[PBE0] CaZn2As2 (P-3m1): theoretical minimum vertical band gap = 1.864 eV